Simulation summary

formula	symmetry	case	method	remark	result
ordered Hf$_{0.5}$Zr$_{0.5}$O$_{2}$	#7	($\mathrm{Si_{Hf}}$ + $\mathrm{W_{Hf}}$) complex, polar orthorhombic phase, Hf and Zr in alternate (001) planes, charge +1, spin 1/2, about C1 symmetry, nucleus: W with 7 O at 1.87 to 2.36 Å, part of the defect and with the most spin	HSE06 hybrid DFT	transition-metal guests' couplings missed their lab check; much of the isotropic part may be the PAW potential's error; the PAW potential made test molecules' isotropic parts too large; the orbital term is left out, and may be large; the isotropic part lacks core polarization; in a test radical the isotropic part was over 25% off the all-electron value	smallest-magnitude principal value of A(¹⁸³W) -142 MHz; principal ¹⁸³W hyperfine coupling constant (second largest in magnitude) -151 MHz; largest-magnitude ¹⁸³W HFC principal component -254 MHz
α-Al$_{2}$O$_{3}$	#167	($\mathrm{Hf_{Al}}$ + $\mathrm{V_{O}}$) complex, charge -2, spin 1/2, about C1 symmetry, nucleus: O with 4 Al at 1.86 to 2.03 Å, 3.39 Å from the atom with the most spin	r2SCAN on HSE06 geometries	-	C$_{Q}$(¹⁷O) 1.87 MHz; atomic spin population (Voronoi partitioning) 0.040 electrons
4H-SiC	P63mc	Be on Si's site next to S on C's site, 4H polytype, charge 0, on the C site with 4 Si at 1.89 Å and the Si site with 4 C at 1.89 to 1.90 Å, atom: Si with 3 C at 1.84 Å and 1 S at 2.17 Å, 2.2 Å from the defect	HSE06 ΔSCF on r2SCAN geometries	such values missed their lab check; the frozen core may make Si's shifts 10 to 20% too large	Si 2p core-level shift relative to the same site in the perfect crystal 0.62 eV; Si 2p XPS chemical shift vs. the mean of all silicon sites in the defect-free crystal 0.60 eV
GaN	-	($\mathrm{Cd_{Ga}}$ + $\mathrm{Mg_{Ga}}$) complex, charge 0, spin 1, about Cs symmetry, nucleus: Ga with 4 N at 1.90 to 1.95 Å, 3.98 Å from the atom with the most spin, mean of 2 alike	PBEsol on HSE06 geometries	the isotropic part lacks core polarization	gallium-69 contact hyperfine constant -22.8 MHz; dipolar hyperfine coupling T(⁶⁹Ga) (A∥ = A$_{iso}$ + 2T) 0.83 MHz
TiSi2	Cmcm	V migration by the interstitial mechanism, axes a < c < b	PBEsol on r2SCAN geometries	not checked against measurements	diffusion barrier along [100] 2.23 eV; migration energy in the (010) plane 2.36 eV; upper bound on the migration barrier for three-dimensional diffusion 3.24 eV; formation energy of the highest transition state for V migration, referenced to bulk V 5.09 eV
hydroxylated wurtzite ZnO(0001), with 5.6 bridging OH per nm²	-	surface Zn atom (bonded to 3 O, and to F of the adsorbate; 1.5 Å below the adsorbate-free surface's top heavy atom) beside intact adsorbed BF3, coverage 0.92 per nm²	r2SCAN+rVV10	the slab has an unscreened polarization field; a bond of the surface opens	shortest Zn-O bond distance 1.92 Å; longest Zn–O bond length 1.93 Å; zinc–fluorine bond distance to the adsorbate 2.09 Å
NiSi	#62	$\mathrm{Sb_{Ni}}$ defect	RPBE on r2SCAN geometries	not checked against measurements	Sb impurity formation energy, referenced to bulk Sb and bulk Ni 4.78 eV
gas-phase insertion Mo((CH3)3CN)2Cl2 + SiCl2 → Mo((CH3)3CN)2(SiCl3)Cl	-	-	PBE0-D3(BJ)//ωB97X-D3(BJ)	the same calculation in ωB97M-V missed its lab check on transition metals' reaction enthalpies	ΔH$_{rxn}$ at 298 K -170.9 kJ mol⁻¹
MgAl$_{2}$O$_{4}$ spinel	-	$\mathrm{Ta_{i}}$ defect	DD-RSH-CAM	-	Ta–O nearest-neighbour bond length for charge +5 1.89 Å; Ta–O nearest-neighbour bond length for charge +4 1.97 Å; Ta–O nearest-neighbour bond length for charge +3 2.03 Å; Ta–O nearest-neighbour bond length for charge +2 2.12 Å; Ta–O nearest-neighbour bond length for charge +1 1.87 Å; Ta–O nearest-neighbour bond length for charge 0 1.88 Å
amorphous In-Zn oxide (In:Zn = 1:5)	-	Zn atom (bonded to 4 O; 3.93 Å from the defect) at an O vacancy (charge +2; the missing O was bonded to 4 Zn; nearest metals Zn at 2.0 Å, Zn at 2.1 Å, Zn at 2.3 Å, Zn at 2.5 Å and Zn at 3.3 Å)	r2SCAN meta-GGA	not checked against measurements; a learned potential made the glass; includes a lasting rearrangement of the glass; without the cell's charged background, about 0.2 eV higher per unit of positive charge; with the core hole its sign may differ	Zn 1s binding energy shift in the initial-state approximation, relative to the Zn mean in the pristine film 0.25 eV; initial-state ΔBE(Zn 1s) vs. the same atom without the defect 0.09 eV
Al(Me-amd)(C$_{2}$H$_{5}$)$_{2}$* → Al(C$_{2}$H$_{5}$)$_{2}$* + Me-amd* on Al/Ru-terminated RuAl(110)	-	Me-amd: N,N'-dimethylacetamidinate	r2SCAN+rVV10//rev-vdW-DF2	the same calculation in rev-vdW-DF2 missed its lab check; the slab's lower magnetic state isn't used	forward barrier E$_{a}$,fwd, referenced to the adsorbed reactant 0.37 eV; transition-state energy referenced to the vapor-phase reactant -2.43 eV
exchange reaction SiH(CH$_{3}$)$_{3}$(g) + SiCl(CH$_{3}$)$_{3}$(g) → SiHCl(CH$_{3}$)$_{2}$(g) + Si(CH$_{3}$)$_{4}$(g)	-	-	PW6B95-D3(BJ)//ωB97X-D3(BJ)	not checked against measurements	ΔH$_{rxn}$ at 298 K 6.3 kJ mol⁻¹